Simulation summary

We ran TASK on C on Hf's site near the interface of monoclinic HfO2(001) on amorphous SiO2 (0.4 Å into the monoclinic HfO2 from interface 2, at a site bonded to 7 O) (remark: one site in one model; a metastable level in HSE06; includes a wider rearrangement of the stack; involves a charge at which the stack's own anions bond to each other; the same calculation in HSE06 missed its lab check) and found that its height of the +2/+1 charge-state transition level above the valence band maximum of monoclinic HfO<sub>2</sub> is 0.48 eV.